amorphous Be2Pr2O5 on GaN | r2SCAN with hybrid band edges (remark: a learned potential made the glass; 4f levels left out) | valence-edge offset (barrier for holes from GaN into Be2Pr2O5) 1.015 eV
Al3Pd gate electrode on a-Al2O3 | r2SCAN with HSE06 band edges (remark: a learned potential made the glass; doubtful) | hole Schottky barrier 4.737 eV
NiPb gate electrode on a-HfSiO4 | r2SCAN with HSE06 band edges (remark: a learned potential made the glass; doubtful) | hole Schottky barrier 4.471 eV
amorphous Ta0.7Hf0.3O2.35 on GaN | r2SCAN with hybrid band edges (remark: a learned potential made the glass) | valence-edge offset (barrier for holes from GaN into Ta0.7Hf0.3O2.35) 1.173 eV
crystalline Ta3Ir gate electrode on a-Al2O3, with 4.5 interfacial O atoms per nm² | r2SCAN with HSE06 band edges (remark: a learned potential made the glass; doubtful) | hole Schottky barrier 4.017 eV
crystalline HfTi gate electrode on a-Al2O3, with 4.5 interfacial O atoms per nm² | r2SCAN with HSE06 band edges (remark: a learned potential made the glass; doubtful) | hole Schottky barrier 4.743 eV
crystalline Ta3Ir gate electrode on a-HfO2, with 4.5 interfacial O atoms per nm² | r2SCAN with HSE06 band edges (remark: a learned potential made the glass; doubtful) | hole Schottky barrier 3.884 eV
Zr3Mo gate electrode on a-ZrO2 | r2SCAN with HSE06 band edges (remark: a learned potential made the glass; doubtful) | hole Schottky barrier 4.108 eV